Simulation summary

With PBEsol ΔSCF on r2SCAN geometries, we obtain for Zr on Si's site next to a vacancy of O in alpha-quartz SiO2 (P3221) (charge 0, atom: Si with 3 O at 1.65 to 1.66 Å, 1.5 Å from the defect) (remark: such values missed their lab check; the frozen core may make Si's shifts 10 to 20% too large) a Si 2p core-level shift relative to the perfect crystal of -1.49 eV. With r2SCAN, we obtain for Be-doped wurtzite Zn0.67Mg0.33O with Be on 8.33% of cation sites (σ = 0, Zn28Mg16Be4O48 SQS (one configuration), lowest path found for P reversal of 48 f.u., no constraint on the path) (remark: not checked against measurements) a ferroelectric switching energy barrier of 48.2 meV per formula unit. Calculations on lone yttrium atom on a free-standing one-layer GaS membrane with one missing S atom in the top face with HSE06+rVV10 on r2SCAN+rVV10 geometries (remark: not checked against measurements; a trap on the path costs more to leave; from below, a trap on the path costs more to leave; the highest hop lies on one face, not in the crossing; leaving the opening costs more) yield a ΔE‡ for downward passage through the sheet, relative to the landing site on the upper face of 1.34 eV and an activation energy for passing through the sheet from below, starting from the landing site of 0.42 eV. With RPBE//rev-vdW-DF2, we obtain for SiBr2CH3 adsorbed on W(110) (remark: the same calculation in rev-vdW-DF2 missed its lab check; some starts fell apart, so it may be short-lived) a formation energy with CH4(g), SiH4(g), HBr(g) and H2(g) as reference species of -2.26 eV. With transition-state theory on rev-vdW-DF2//r2SCAN+rVV10, we obtain for bis(cyclopentadienyl)ruthenium adsorbed on Si(100)-(2×1):H with one H per dimer atom (lateral cell area 1.18 nm², under 10 Pa of gas) (remark: not checked against measurements) a log₁₀ of the equilibrium fractional surface coverage of the undissociated molecule at 250 °C, reactions excluded of -8.0. With DD-r2SCAN, we obtain for a vacancy of In in InGaZnO4 (P2/m) (with its cations ordered, on the In site with 6 O neighbours at a mean 2.19 Å, net spin 1 μB at charge 0 and 2 μB at charge -1, in a metastable form at charge 0) (remark: may be a broken-symmetry spin state; one charge is never the lowest (negative U); such values missed their lab check) an energy of the effective phonon mode at charge 0, 1D configuration coordinate for the 0/-1 transition of 26 meV, a Franck–Condon relaxation energy in charge state -1 after a vertical transition from charge state 0 of 1.42 eV, an electron–phonon coupling strength (Huang–Rhys factor) in charge state -1, from the geometry of charge state 0 of 41, an energy of the effective phonon mode at charge -1, 1D configuration coordinate for the 0/-1 transition of 31 meV and a spectral width of the emission at T = 0 K (e⁻ capture, initial q = 0) of 0.51 eV. With optB88-vdW//rev-vdW-DF2, we obtain for CO on Si-terminated tetragonal MoSi2(112) (remark: the same calculation in rev-vdW-DF2 missed its lab check on binding energies) a harmonic-oscillator adsorption free energy at 10 Pa, 200 °C of 0.44 eV, a harmonic-oscillator adsorption free energy at 10 Pa, 300 °C of 0.67 eV and a harmonic-oscillator adsorption free energy at 10 Pa, 400 °C of 0.90 eV. With transition-state theory on ωB97M(2)//PBE0-D3(BJ), we obtain for the gas-phase reaction Zn(tBu)Cl → ZnHCl + Me2C=CH2 (remark: not checked against measurements) a log10 of the HPL rate constant k∞ in s⁻¹ at 200 °C of -11.2, a log10 of the HPL rate constant k∞ in s⁻¹ at 300 °C of -6.8 and a log10 of the HPL rate constant k∞ in s⁻¹ at 400 °C of -3.7. With r2SCAN, we obtain for HfO2:Nd (Pca2₁, 6.25% cation-site substitution, 1.56% of O sites vacant for charge balance) (cell and ions relaxed to zero stress, single Hf30Nd2O63 SQS cell, single-domain state, 1 along the long axis, 3 along P measured from the fluorite phase) (remark: not checked against measurements) a C44 of 90 GPa, a C55 of 79 GPa and a C66 of 117 GPa. Calculations on an isolated F adatom on Cu(100) with RPBE (remark: the same calculation in r2SCAN+rVV10 missed its lab check on barriers) yield a lowest hopping diffusion barrier of 0.092 eV. With r2SCAN, we obtain for an O atom (neighbours Ga at 1.85 Å (which has 4 O), Ga at 1.85 Å (3 O), Zn at 2.04 Å (4 O); 2.52 Å from the defect) at an O vacancy (charge +1; the missing O was bonded to 2 Ga and 2 Zn; nearest metals Ga at 1.7 Å, Zn at 2.0 Å, Ga at 2.5 Å, Zn at 2.7 Å and Zn at 2.9 Å) in amorphous Ga-Zn-O with Ga:Zn = 1:1 (remark: not checked against measurements; a learned potential made the glass; this form is never the stable one in HSE06) an isotropic ¹⁷O hyperfine constant a_iso of -85.0 MHz, a smallest-magnitude principal value of the ¹⁷O hyperfine tensor of -73.0 MHz, a ¹⁷O hyperfine tensor eigenvalue of second-largest magnitude of -74.0 MHz and a ¹⁷O hyperfine principal value (largest in magnitude) of -108 MHz. With PBEsol, we obtain for a single Ru adatom at the triangular-microfacet B-type step edge of Ru(0001), In-substituted at every third edge site (remark: the same calculation in r2SCAN+rVV10 missed its lab check on metal adatoms; the adatom is metastable, as it's lower once it enters or rearranges the surface; functionals disagree on its spin; the added element's arrangement is assumed) an adsorption energy at the base of the step, with respect to an isolated atom (negative means binding) of -6.808 eV.